Computed values

With PET-OMat-S (machine-learned potential), we obtain for ZrTa4Nb3N8 (P3m1, No. 156) a shear modulus (Hill average) of 165.6 GPa, a Young's modulus (Hill average) of 424.7 GPa, an elastic constant C11 of 546.7 GPa, an elastic constant C12 of 224.2 GPa, an elastic constant C13 of 203.8 GPa and an elastic constant C33 of 569.1 GPa.
With SevenNet-0 (machine-learned potential), we obtain for In4Bi3SbO8 (R-3m, No. 166) a shear modulus (Hill average) of 23.39 GPa, a Young's modulus (Hill average) of 65.14 GPa, an elastic constant C11 of 135.7 GPa, an elastic constant C12 of 74.09 GPa, an elastic constant C13 of 72.03 GPa and an elastic constant C33 of 220.0 GPa.
Calculations on Ca3Zn4 (Immm, No. 71) with PET-MAD-S 1.6 (machine-learned potential) yield a shear modulus (Hill average) of 14.22 GPa, a Young's modulus (Hill average) of 37.43 GPa, a Poisson's ratio (Hill average) of 0.316, a longitudinal speed of sound in a polycrystal of 3.763 km/s, a transverse speed of sound in a polycrystal of 1.953 km/s and an elastic Debye temperature of 224.7 K.
Calculations on Zn4SiGeO8 (I-4, No. 82) with SevenNet-0 (machine-learned potential) yield a shear modulus (Hill average) of 39.19 GPa, a Young's modulus (Hill average) of 106.2 GPa, a highest zone-centre vibration of the computed cell of 854.9 cm⁻¹, an energy of mixing from Zn2SiO4 and Zn2GeO4 in the I-42d structure of 3.756 meV/atom, a Poisson's ratio (Hill average) of 0.354 and a longitudinal speed of sound in a polycrystal of 6.045 km/s.
Calculations on HfRhPdSn (F-43m, No. 216) with PET-OMAD-S (machine-learned potential) yield a shear modulus (Hill average) of 26.88 GPa, a Young's modulus (Hill average) of 76.55 GPa, an elastic constant C11 of 175.2 GPa, an elastic constant C12 of 163.7 GPa, an elastic constant C44 of 64.49 GPa and a Poisson's ratio (Hill average) of 0.424.
Calculations on Ti2CoAl3 (P63/mmc) with MACE-MPA-0 (machine-learned potential) yield a shear modulus (Hill average) of 68.44 GPa, a Young's modulus (Hill average) of 175.5 GPa, an elastic constant C11 of 227.2 GPa, an elastic constant C12 of 81.74 GPa, an elastic constant C13 of 95.41 GPa and an elastic constant C33 of 211.2 GPa.
Calculations on Y4InSnC2 (P-6m2, No. 187) with PET-OMAD-S (machine-learned potential) yield a shear modulus (Hill average) of 37.75 GPa, a Young's modulus (Hill average) of 96.10 GPa, an elastic constant C11 of 124.8 GPa, an elastic constant C12 of 57.92 GPa, an elastic constant C13 of 33.15 GPa and an elastic constant C33 of 137.0 GPa.
Calculations on Cs2MgCrH6 (P-3m1) with DFT (PBEsol) yield a shear modulus (Hill average) of 11.25 GPa, a Young's modulus (Hill average) of 28.30 GPa, an elastic constant C11 of 31.33 GPa, an elastic constant C12 of 12.67 GPa, an elastic constant C13 of 0.91 GPa and an elastic constant C33 of 95.32 GPa.
With SevenNet-l3i5 (machine-learned potential), we obtain for Ruddlesden-Popper Rb3Cd2Cl7 a shear modulus (Hill average) of 8.71 GPa, a Young's modulus (Hill average) of 22.91 GPa, an elastic constant C11 of 38.86 GPa, an elastic constant C12 of 11.07 GPa, an elastic constant C13 of 12.58 GPa and an elastic constant C33 of 34.93 GPa.
With PET-OMAD-S (machine-learned potential), we obtain for Zr4GaC2P (P-6m2) a shear modulus (Hill average) of 92.18 GPa, a Young's modulus (Hill average) of 226.8 GPa, an elastic constant C11 of 252.3 GPa, an elastic constant C12 of 88.66 GPa, an elastic constant C13 of 83.87 GPa and an elastic constant C33 of 245.4 GPa.
Calculations on RhTeBr (P3m1, No. 156) with PET-OMat-S+D3(BJ) (machine-learned potential) yield a shear modulus (Hill average) of 16.48 GPa, a Young's modulus (Hill average) of 43.05 GPa, an elastic constant C11 of 86.76 GPa, an elastic constant C12 of 36.72 GPa, an elastic constant C13 of 21.06 GPa and an elastic constant C33 of 38.00 GPa.
With PET-MAD-S 1.6 (machine-learned potential), we obtain for YNbO4 (yttrium niobate) (I41/amd, No. 141) a shear modulus (Hill average) of 45.45 GPa, a Young's modulus (Hill average) of 122.3 GPa, an elastic constant C11 of 232.7 GPa, an elastic constant C12 of 70.44 GPa, an elastic constant C13 of 78.22 GPa and an elastic constant C33 of 268.9 GPa.
Calculations on CaMgF4 (I41md, No. 109) with hybrid DFT (HSE06) yield a shear modulus (Hill average) of 28.42 GPa, a Young's modulus (Hill average) of 76.00 GPa, an energy of mixing from MgF2 and CaF2 in the P42/mnm structure of 36.50 meV/atom, a Poisson's ratio (Hill average) of 0.337, a longitudinal speed of sound in a polycrystal of 6.323 km/s and a transverse speed of sound in a polycrystal of 3.136 km/s.
With PET-MAD-S 1.6 (machine-learned potential), we obtain for In8AlGaP6Sb4 (C2, No. 5) a shear modulus (Hill average) of 27.27 GPa, a Young's modulus (Hill average) of 70.47 GPa, a highest zone-centre vibration of the computed cell of 351.0 cm⁻¹, an energy of mixing from In4GaP3Sb2 and In4AlP3Sb2 in the Imm2 structure of 0.340 meV/atom, a Poisson's ratio (Hill average) of 0.292 and a Vickers hardness (empirical estimate) of 4.117 GPa.
Calculations on Ag2In2SeTe3 (C2, No. 5) with DFT (PBEsol) yield a shear modulus (Hill average) of 14.37 GPa, a Young's modulus (Hill average) of 39.09 GPa, a highest zone-centre vibration of the computed cell of 188.7 cm⁻¹, a Poisson's ratio (Hill average) of 0.360, a longitudinal speed of sound in a polycrystal of 3.314 km/s and a transverse speed of sound in a polycrystal of 1.551 km/s.
Calculations on CuBS2 (P21) with DFT (r2SCAN) yield a shear modulus (Hill average) of 29.38 GPa, a Young's modulus (Hill average) of 76.70 GPa, a Poisson's ratio (Hill average) of 0.305, a longitudinal speed of sound in a polycrystal of 5.367 km/s, a transverse speed of sound in a polycrystal of 2.840 km/s and an elastic Debye temperature of 376.8 K.
With MACE-MPA-0 (machine-learned potential), we obtain for Fe2SN3 (Pm, No. 6) (remark: doubtful: it relaxed to a cell whose proportions differ from the given one's by over 8%) a shear modulus (Hill average) of 54.73 GPa, a Young's modulus (Hill average) of 136.8 GPa, a highest zone-centre vibration of the computed cell of 898.8 cm⁻¹, an energy of mixing from FeN2 and FeS2 in the Pnnm structure of 302.2 meV/atom, a Poisson's ratio (Hill average) of 0.250 and a longitudinal speed of sound in a polycrystal of 5.474 km/s.
With EAM (force field), we obtain for Cu3AgAl3 (P1) a shear modulus (Hill average) of 33.92 GPa, a Young's modulus (Hill average) of 92.63 GPa, a highest zone-centre vibration of the computed cell of 285.3 cm⁻¹, an energy of mixing from Ag4Al3 and Cu4Al3 in the R3 structure of 6.325 meV/atom, a Poisson's ratio (Hill average) of 0.365 and a longitudinal speed of sound in a polycrystal of 5.154 km/s.
With PET-OMAD-S (machine-learned potential), we obtain for Mg2AlGa3S4Se4 (P1, No. 1) a shear modulus (Hill average) of 19.95 GPa, a Young's modulus (Hill average) of 50.79 GPa, a highest zone-centre vibration of the computed cell of 428.3 cm⁻¹, an energy of mixing from MgGa2S2Se2 and MgAl2S2Se2 in the P1 structure of -0.285 meV/atom, a Poisson's ratio (Hill average) of 0.273 and a longitudinal speed of sound in a polycrystal of 4.149 km/s.
Calculations on Cu2AgTaSSe3 (Cm, No. 8) with PET-OMat-S+D3(BJ) (machine-learned potential) yield a shear modulus (Hill average) of 17.74 GPa, a Young's modulus (Hill average) of 45.62 GPa, a highest zone-centre vibration of the computed cell of 380.4 cm⁻¹, an energy of mixing from Ag3TaSSe3 and Cu3TaSSe3 in the R3m structure of -6.109 meV/atom, a Poisson's ratio (Hill average) of 0.286 and a longitudinal speed of sound in a polycrystal of 3.101 km/s.
With DFT (r2SCAN), we obtain for CsKCa2Bi2 (P4mm, No. 99) a shear modulus (Hill average) of 7.94 GPa, a Young's modulus (Hill average) of 20.66 GPa, an elastic constant C11 of 36.32 GPa, an elastic constant C12 of 4.70 GPa, an elastic constant C13 of 11.94 GPa and an elastic constant C33 of 26.12 GPa.
With MACE-MPA-0 (machine-learned potential), we obtain for HfZrGa2 (I41md, No. 109) a shear modulus (Hill average) of 62.87 GPa, a Young's modulus (Hill average) of 157.7 GPa, an elastic constant C11 of 163.6 GPa, an elastic constant C12 of 90.83 GPa, an elastic constant C13 of 58.64 GPa and an elastic constant C33 of 221.6 GPa.
With WC, we obtain for Na2TeF6 (P312) a shear modulus (Hill average) of 12.91 GPa, a Young's modulus (Hill average) of 33.50 GPa, an elastic constant C11 of 53.91 GPa, an elastic constant C12 of 26.53 GPa, an elastic constant C13 of 19.22 GPa and an elastic constant C33 of 28.33 GPa.
With MACE-MPA-0 (machine-learned potential), we obtain for SrCoSeO6 (P312) a shear modulus (Hill average) of 41.15 GPa, a Young's modulus (Hill average) of 108.0 GPa, an elastic constant C11 of 197.0 GPa, an elastic constant C12 of 86.72 GPa, an elastic constant C13 of 52.60 GPa and an elastic constant C33 of 123.6 GPa.